the gas-phase dissociative ionization e⁻ + GaMe2(iPr) → GaMe2 + iPr⁺ + 2 e⁻ / B2GP-PLYP-D3(BJ)//ωB97X-D3(BJ) (remark: not checked against measurements) / thermochemical threshold energy at 0 K: 10.14 eV